Calculated properties

Al3Ga2Zn2 (C2/m), (100) face, 5.7 Å thick film by BLYP (remark: doubtful: it includes the strain energy of another functional's geometry) => surface energy per unit area 0.22 J/m2